Computed values

Q: What does r2SCAN give for Cu4Zn2Si2Se5S3 (space group P1) (+2.25% shear strain between [001] and [100])?
A: The energy relative to the unstrained cell is 0.908 meV/atom and the shear stress is 0.653 GPa.

Q: What does SevenNet-l3i5 (machine-learned potential) give for rock salt scandium monoselenide (-0.75% biaxial strain in the (110) plane)?
A: The energy relative to the unstrained cell is 0.808 meV/atom and the mean in-plane stress, positive in tension is -0.846 GPa.

Q: What does r2SCAN give for MgHg4STe4 (space group Imm2) (-1% uniaxial strain along [001])?
A: The energy relative to the unstrained cell is 0.209 meV/atom and the uniaxial stress, positive in tension is -0.202 GPa.

Task: estimate the PBEsol result for chalcopyrite copper gallium diselenide (space group I-42d) (+1% biaxial strain in the (100) plane).
Answer: energy relative to the unstrained cell 1.119 meV/atom and mean in-plane stress, positive in tension 0.829 GPa

Q: What does PBEsol+D3(BJ) give for Mg5ZnTe6 (space group P-31m) (+2% uniaxial strain along [0001])?
A: The energy relative to the unstrained cell is 2.773 meV/atom and the uniaxial stress, positive in tension is 1.563 GPa.

Q: What does PET-OMat-S (machine-learned potential) give for Cs3RbTe2 (space group P-4m2) (-1.5% biaxial strain in the (001) plane)?
A: The energy relative to the unstrained cell is 1.547 meV/atom and the mean in-plane stress, positive in tension is -0.280 GPa.

Task: estimate the GFN1-xTB (tight binding) result for ordered Sn0.5Ge0.25Si0.25 (space group C2) (-1.2% uniaxial strain along [100]).
Answer: energy relative to the unstrained cell 0.906 meV/atom and uniaxial stress, positive in tension -0.886 GPa

Task: estimate the SevenNet-0 (machine-learned potential) result for BaLaTe2 (space group R-3m) (+1% biaxial strain in the (0001) plane).
Answer: energy relative to the unstrained cell 0.854 meV/atom and mean in-plane stress, positive in tension 0.356 GPa

Task: estimate the PBEsol result for magnesium boron nitride (Mg3BN3) (space group P4/mmm) (+2% biaxial strain in the (001) plane).
Answer: energy relative to the unstrained cell 6.847 meV/atom and mean in-plane stress, positive in tension 4.968 GPa

Q: What does PBEsol give for lead(IV) sulfide (PbS2) (space group I4/mcm) (+3.6% uniaxial strain along [100], other dimensions held)?
A: The energy relative to the unstrained cell is 7.188 meV/atom and the uniaxial stress, positive in tension is 2.681 GPa.

Task: estimate the PET-OMat-S (machine-learned potential) result for HfCuSi2 (space group P4/nmm) (+1.2% biaxial strain in the (001) plane).
Answer: energy relative to the unstrained cell 3.468 meV/atom and mean in-plane stress, positive in tension 2.978 GPa

Task: estimate the r2SCAN result for CuGaSeTe (space group I212121) (+2.4% biaxial strain in the (100) plane).
Answer: energy relative to the unstrained cell 6.769 meV/atom and mean in-plane stress, positive in tension 1.793 GPa

Q: What does PBEsol give for Ba3Sr4O7 (space group Immm) (-1.2% uniaxial strain along [001])?
A: The energy relative to the unstrained cell is 0.976 meV/atom and the uniaxial stress, positive in tension is -1.412 GPa.

Q: What does rigid-ion Morse (force field) give for ilmenite-type zinc metagermanate (space group R-3) (+1.5% biaxial strain in the (11-20) plane)?
A: The energy relative to the unstrained cell is 4.728 meV/atom and the mean in-plane stress, positive in tension is 5.040 GPa.

Task: estimate the r²SCAN+D3(BJ) result for Ca2PF (space group Pmmn) (+3% biaxial strain in the (001) plane, other dimensions held).
Answer: energy relative to the unstrained cell 16.58 meV/atom and mean in-plane stress, positive in tension 3.967 GPa

Q: What does GFN1-xTB (tight binding) give for GeSi2 (space group Imma) (-1% biaxial strain in the (001) plane)?
A: The energy relative to the unstrained cell is 1.830 meV/atom and the mean in-plane stress, positive in tension is -1.302 GPa.